Computed values

With PBEsol, we obtain for a substitutional Nb impurity at the vanadium site (Nb_V) in TiVMo6 in P4/mmm, no. 123 (1 in 4) a density of states N(E) averaged over approximately E_F ± 0.4 eV of 0.641 states/eV per atom.
Calculations on a substitutional Ag impurity at the Au site (Ag_Au) (8-fold site) in Sr3Au3Al2 in P21/m, no. 11 (1 in 12) with r2SCAN yield a density of states N(E) averaged over approximately E_F ± 0.4 eV of 0.553 states/eV per atom.
With PBEsol, we obtain for a substitutional Nb impurity at the Sn site (Nb_Sn) in cobalt distannide in I4/mcm, no. 140 (6.25% Nb) a density of states N(E) averaged over approximately E_F ± 0.4 eV of 0.581 states/eV per atom.
With vdW-DF3-opt2, we obtain for SnGe11 in C222, no. 21 a density of states N(E) averaged over approximately E_F ± 0.4 eV of 0.059 states/eV per atom.
Calculations on Zr substituting for Y in Y2Pt9Sb in P4/mmm (1 in 4) with r2SCAN yield a density of states N(E) averaged over approximately E_F ± 0.4 eV of 0.419 states/eV per atom.
Calculations on a neutral vacancy on the Cu sublattice (V_Cu) (next to 10 Cu) in YCu11Zn in P-1, no. 2 (26-atom cell) with HSE06 yield a density of states N(E) averaged over approximately E_F ± 0.4 eV of 0.289 states/eV per atom.
With r2SCAN, we obtain for S substituting for O (site 4 of 4) in Ba2V5O9 in P4/mmm (1 in 18) a density of states N(E) averaged over approximately E_F ± 0.4 eV of 0.380 states/eV per atom.
With PBEsol, we obtain for Hf9InGa26 in I-4m2, no. 119 a density of states N(E) averaged over approximately E_F ± 0.4 eV of 0.276 states/eV per atom.
With LDA, we obtain for Ru substituting for Hf (6-fold site) in Hf3Ge2 in P4/mbm (1 in 18) a density of states N(E) averaged over approximately E_F ± 0.4 eV of 0.635 states/eV per atom.
Calculations on Y2CoNi3Si3Ge in P-4m2 with optPBE-vdW yield a density of states N(E) averaged over approximately E_F ± 0.4 eV of 0.541 states/eV per atom, a spin polarisation of the electronic states near the Fermi level of -0.60 % and a maximum site-projected spin moment of 0.555 Bohr magnetons.
With r2SCAN+rVV10, we obtain for TiMnGaC in P-6m2, no. 187 a density of states N(E) averaged over approximately E_F ± 0.4 eV of 0.601 states/eV per atom, a spin polarisation of the electronic states near the Fermi level of 8.57 % and a maximum site-projected spin moment of 2.292 Bohr magnetons.
Calculations on Nb substituting for W (next to 6 Te) in W2V2S5Te3 in P3m1 (1 in 6) with rev-vdW-DF2 yield a density of states N(E) averaged over approximately E_F ± 0.4 eV of 0.480 states/eV per atom, a spin polarisation of the electronic states near the Fermi level of -16.19 %, a total spin moment m_s of the cell of 4.417 Bohr magnetons and a maximum site-projected spin moment of 0.753 Bohr magnetons.
With LDA, we obtain for Nb2V3Al in R-3m, no. 166 a density of states N(E) averaged over approximately E_F ± 0.4 eV of 1.109 states/eV per atom.
Calculations on a substitutional Pb impurity at the Mo site (Pb_Mo) in γ-molybdenum monocarbide in P-6m2, no. 187 (1 in 18) with r2SCAN yield a density of states N(E) averaged over approximately E_F ± 0.4 eV of 0.259 states/eV per atom.
Calculations on a substitutional Al impurity at the Zn site (Al_Zn) (6-fold site) in CaZn2 in P63/mmc, no. 194 (1 in 24) with r2SCAN+SOC yield a density of states N(E) averaged over approximately E_F ± 0.4 eV of 0.411 states/eV per atom.
Calculations on a neutral Al-on-Ga antisite (Al_Ga) in SrGa2Al6 in P4/mmm, no. 123 (36-atom cell) with r2SCAN+D3(BJ) yield a density of states N(E) averaged over approximately E_F ± 0.4 eV of 0.393 states/eV per atom.
Calculations on a neutral vacancy on the Al sublattice (V_Al) (next to 6 Al and 6 Nb) in Nb3WAl2C2 in P3m1, no. 156 (32-atom cell) with r2SCAN yield a density of states N(E) averaged over approximately E_F ± 0.4 eV of 0.436 states/eV per atom.
With LDA, we obtain for a substitutional Sc impurity at the Ti site (Sc_Ti) (11-fold site) in Ti2Si3 in Fmmm, no. 69 (1 in 12) a density of states N(E) averaged over approximately E_F ± 0.4 eV of 0.374 states/eV per atom.
Calculations on Ta6Nb5 in C2/m, no. 12 with vdW-DF3-opt1 yield a density of states N(E) averaged over approximately E_F ± 0.4 eV of 1.375 states/eV per atom.
Calculations on a neutral vacancy on the S sublattice (V_S) (site 2 of 3) in ordered PtS1.5Se0.5 in Pm, no. 6 (24-atom cell) with rev-vdW-DF2 yield a density of states N(E) averaged over approximately E_F ± 0.4 eV of 0.269 states/eV per atom.
Calculations on a substitutional Br impurity at the Se site (Br_Se) in a sheet of Pd2Te2SeS (1 in 4) with r2SCAN yield a density of states N(E) averaged over approximately E_F ± 0.4 eV of 0.426 states/eV per atom.
Calculations on a substitutional Rh impurity at the Sr site (Rh_Sr) in distrontium cuprate in Immm, no. 71 (1 in 10) with r2SCAN yield a density of states N(E) averaged over approximately E_F ± 0.4 eV of 0.106 states/eV per atom, a total spin moment m_s of the cell of 0.000 Bohr magnetons and a maximum site-projected spin moment of 0.593 Bohr magnetons.
Calculations on Y2IrNi in Fm-3m, no. 225 with PBEsol yield a density of states N(E) averaged over approximately E_F ± 0.4 eV of 0.536 states/eV per atom.
With MS-PBEl, we obtain for a substitutional Sb impurity at the Si site (Sb_Si) (next to 3 Co, 5 Hf and 1 Si) in Hf3CoSi3 in C2/m, no. 12 (16.7% Sb) (remark: doubtful: the average over energy may be far from the value at the Fermi level itself, and can even change the other way) a density of states N(E) averaged over approximately E_F ± 0.4 eV of 0.462 states/eV per atom.